We ran r2SCAN+U shifted to the HSE06 gap on Li2Co3MnO8 (C2/m, No. 12) and found that its refractive index at 589 nm for light polarized along b is 2.50, its 589 nm refractive index along an indicatrix axis inclined at 21° to a is 2.60 and its n(589 nm) at 56° from c is 2.77.
We ran r2SCAN shifted to the HSE06 gap on SrNb2O6 (P63/mcm) and found that its refractive index at 589 nm (E ⊥ c) is 2.12 and its RI at 589 nm (along c) is 1.98.
We ran r2SCAN+U shifted to the HSE06 gap on lithium iron(III) phosphate (Li3Fe2(PO4)3) (P21/c, No. 14) and found that its refractive index at 589 nm normal to the bc plane is 1.75, its refractive index at 589 nm for light polarized along b is 1.76 and its RI at 589 nm (along c) is 1.77.
When Tl2Re3S6 (C2/c, No. 15) is calculated with r2SCAN shifted to the HSE06 gap, the refractive index at 589 nm for light polarized along b is 3.72, the 589 nm refractive index along an indicatrix axis inclined at 11° to a is 3.74 and the n(589 nm) at 11° from c is 3.82.
When MgCr2SnSe6 (R3, No. 146) is calculated with r2SCAN shifted to the HSE06 gap, the refractive index at 589 nm (E ⊥ c) is 3.58 and the RI at 589 nm (along c) is 3.74.
When Na3Rh3GeO8 (R-3m) is calculated with r2SCAN shifted to the HSE06 gap, the refractive index at 589 nm (E ⊥ c) is 2.34 and the RI at 589 nm (along c) is 1.99.
When TlSrPuCl6 (P-31c) is calculated with r2SCAN+rVV10 shifted to the HSE06 gap, the refractive index at 589 nm (E ⊥ c) is 1.70 and the RI at 589 nm (along c) is 1.67.
We ran r2SCAN+rVV10 shifted to the HSE06 gap on C6H7Cl2N (P-1, No. 2) and found that its 589 nm refractive index along an indicatrix axis inclined at 30° to a is 1.60, its n(589 nm) at 40° from c is 1.92 and its index of refraction at 589 nm along a principal axis tilted 13° from b is 1.93.
When CuMgF5 (C2/c, No. 15) is calculated with r2SCAN shifted to the HSE06 gap, the refractive index at 589 nm normal to the bc plane is 1.61, the n(589 nm) at 7° from c is 1.74 and the index of refraction at 589 nm along a principal axis tilted 7° from b is 1.75.
We ran r2SCAN shifted to the HSE06 gap on BaBe2(BO3)2 (Fddd, No. 70) and found that its index of refraction along a at a wavelength of 589 nm is 1.64, its refractive index at 589 nm for light polarized along b is 1.69 and its RI at 589 nm (along c) is 1.69.
When Ba3AsN (C2/m, No. 12) is calculated with r2SCAN+rVV10 shifted to the HSE06 gap, the n(589 nm) at 39° from c is 3.36, the refractive index at 589 nm for light polarized along b is 3.69 and the 589 nm refractive index along an indicatrix axis inclined at 34° to a is 3.97.
When NaAgCuF6 (P42nm, No. 102) is calculated with r2SCAN shifted to the HSE06 gap, the refractive index at 589 nm (E ⊥ c) is 2.20 and the RI at 589 nm (along c) is 2.16.